According to PBEsol, Al4 Cu5 (space group I4/mmm) (-2% uniaxial strain along [100]) has an average volume per atom of 12.9 Å^3/atom.